| formula | case | functional | remark | result |
|---|---|---|---|---|
| amorphous InGaO_x (In/Ga = 1/5) | O atom (bonded to 3 Ga at 1.88 to 1.91 Å), defect-free, quenched sample 1 | LAK on r2SCAN geometries | such values missed their lab check; a learned potential made the glass | quadrupole coupling C_Q of ¹⁷O 5.73 MHz |
| wurtzite-type Al₀.₆₇Sc₀.₃₃N with lanthanum substituted on 16.7% of the cation sites | (0001) film at +2% biaxial strain, one quasi-random Al24Sc16La8N48 cell, uniform polarization reversal through the layered hexagonal structure | LDA | not checked against measurements | switching barrier 141.6 meV per formula unit; energy of the reversed state relative to the start, with the dopants left in place 7.0 meV per formula unit; spontaneous polarization (half the charge switched along c) 81.0 μC/cm² |
| N dangling bond (backed by two Si) with added H near the interface of SiO2 on Si3N4 | 2.9 Å into the amorphous Si3N4 from interface 2 | HISS | one site in one model; a lower structure may be missing; not checked against measurements | binding energy (positive if bound) relative to a free H atom (charge 0 before and after) 4.91 eV; binding energy (positive if bound) relative to a free H atom (Fermi level at the VBM of amorphous Si3N4) 4.91 eV; binding energy (positive if bound) relative to a free H atom (Fermi level at mid-gap of amorphous Si3N4) 4.19 eV; binding energy (positive if bound) relative to a free H atom (Fermi level at the CBM of amorphous Si3N4) 1.55 eV |
| m-HfO₂ | N–N defect pair (Nᵢ–Nᵢ), charge +1, spin 1/2, about C1 symmetry, nucleus: Hf with 7 O at 2.04 to 2.52 Å and 2 N at 2.12 to 2.64 Å, 2.12 Å from the atom with the most spin | PBEsol on HSE06 geometries | this charge is never the stable one | net spin on the atom (in its Voronoi cell) 0.016 electrons |
| wurtzite AlN with 8.33% Zn and 8.33% Si on the cation sublattice | (0001) film at +1% biaxial strain, one quasi-random Al40Zn4Si4N48 cell | r2SCAN+rVV10 | - | mean Born effective charge of N (perpendicular to c) -2.54 e; mean Born effective charge of N (along c) -2.70 e |
| H₂SO₄-assisted Si(NHSiH₃)₃-NH₂ + H2O reaction (aqueous Si–N cleavage, silicon nitride cluster model) | 3 further explicit waters, etchant at 1 mol/L, its parts already together, associative path | ωB97M-V/C-PCM//B3LYP-D4 | this method missed its lab check; ωB97M-V's Si-N barriers are far below those from measured etch rates | Gibbs energy barrier at 25 °C (largest rise from the reactants or any minimum reached first) 40.8 kJ/mol; log10 of the Eyring rate per bond in s⁻¹ (25 °C, 1 mol/L of preassociated etchant) 5.6 |
| thermal ALD of NiSi2 on Si-terminated NiSi2(111) from NiCp(NO), then SiH4 | doses: 10 Pa for 2 s then 100 Pa for 10 s, with 5 s purges | a mean-field microkinetic model on optB88-vdW//rev-vdW-DF2 (worse than guessing on published processes) | this model missed its lab check; growth from the precursor alone may be false; the model has no sink for the precursor's carbon, so any that stays limits growth; saturation is unsure, as dense layers rebuild the surface; no growth of NiSi2, with solid SiO2 favoured; that may be false, as this functional puts deposition too far uphill; not yet steady | net Ni growth per cycle (300 °C) 0.00 atoms/nm²; net Si growth per cycle (300 °C) 0.00 atoms/nm² |
| Si-terminated Mo₃Si(110) slab with one Ta atom substituted for Si in its uppermost atomic plane | - | RPBE on rescaled rev-vdW-DF2 geometries | the same calculation in rev-vdW-DF2 missed its lab check on pure metals | substitution energy (Ta taken from solid Ta, Si returned to solid Si) 2.32 eV; segregation energy (from the like site 3.2 Å deep, negative if this site is favored) 0.65 eV |
| MgO(100) clean surface | reaction Hf(NMe2)4 → Hf(NMe2)3* + NMe2* (dissociative adsorption), 1.41 nm² cell | r2SCAN+rVV10 | - | zero-point correction to the adsorption energy before reaction -0.03 eV |
| step in which adsorbed ScHCl₂ and adsorbed H react to give adsorbed ScCl₂ and adsorbed H₂ on Al/Sc-terminated Al₃Sc(111) | - | r2SCAN+rVV10//rev-vdW-DF2 | the same calculation in rev-vdW-DF2 missed its lab check; the saddle is only one stage's, and another may be higher; DFT didn't follow the whole path | activation barrier from the separately adsorbed reactants 0.94 eV |
| the aqueous cleavage of the Si-N bond of Si(NH2)3-NHSi(CH3)3 (a cluster model of SiCN) by H3PO4 | 3 further explicit waters, etchant at 1 mol/L, associative path | B3LYP-D4/C-PCM | this method missed its lab check; probably overstates the barrier, as another protonated group would leave first; ωB97M-V's Si-N barriers are far below those from measured etch rates | Gibbs energy rise at 25 °C (between the two points that set ωB97M-V's barrier) 49.2 kJ/mol |
| gas-phase reaction SbH2(nPr) → SbH3 + propene | - | transition-state theory on PBE0-D3(BJ) | not checked against measurements | log10 of the high-pressure rate constant in s⁻¹ (200 °C) -12.4; log10 of the high-pressure rate constant in s⁻¹ (300 °C) -7.8; log10 of the high-pressure rate constant in s⁻¹ (400 °C) -4.6 |
| gaseous RuBr2 | name: ruthenium dibromide | binary-encounter-Bethe (BEB) theory on Hartree-Fock orbitals with an ωB97M-V threshold | not checked against measurements; Hartree-Fock's electronic state may differ from DFT's | total electron-impact ionization cross section at 10 eV 0.0146 Å²; total electron-impact ionization cross section at 12 eV 0.559 Å²; total electron-impact ionization cross section at 15 eV 2.71 Å²; total electron-impact ionization cross section at 20 eV 5.86 Å²; total electron-impact ionization cross section at 30 eV 9.59 Å²; total electron-impact ionization cross section at 50 eV 12.2 Å² |
| gas-phase dissociative ionization e⁻ + BCl2(OSiMe3) → BCl2⁺ + OSiMe3 + 2 e⁻ | - | r2SCAN-D4//ωB97X-D3(BJ) | not checked against measurements | thermochemical threshold energy at 0 K 13.62 eV |
| gas-phase dissociative electron attachment e⁻ + SiMe2(OMe)2 → SiMe2(OMe)⁻ + OCH3 | - | CCSD(T)//ωB97X-D3(BJ) | not checked against measurements | thermochemical threshold energy at 0 K 4.27 eV |
| a-InGaZnO₄ | O atom (bonded to 2 In, 1 Ga and 1 Zn; 3.31 Å from the defect) at an O vacancy holding two H (charge 0; as two H on metals; the missing O was bonded to 1 In, 1 Ga and 1 Zn; nearest metals Ga at 1.8 Å, Zn at 2.2 Å, In at 2.3 Å, Zn at 2.8 Å and Ga at 3.6 Å) | r2SCAN | such values missed their lab check; a learned potential made the glass; includes a lasting rearrangement of the glass | quadrupole coupling C_Q of ¹⁷O 3.24 MHz; field-gradient asymmetry η 0.65 |